First-principles data

formula & case & functional & remark & initial-state O 1s core-level binding energy shift relative to the O average in the defect-free film [eV] & initial-state O 1s core-level binding energy shift relative to the same atom in the defect-free structure [eV] \\
\hline
amorphous InGaZnO4 & O atom (bonded to 2 Ga and 1 Zn; 3.86 Å from the defect) at an O vacancy (charge 0; the missing O was bonded to 1 Ga and 2 Zn; nearest metals Zn at 1.8 Å, Zn at 2.4 Å, Ga at 3.5 Å, Zn at 3.6 Å and Zn at 3.6 Å) & r²SCAN & not checked against measurements; a learned potential made the glass; it may ionize in a larger cell; includes a lasting rearrangement of the glass; with the core hole its sign may differ & 0.17 & 0.14 \\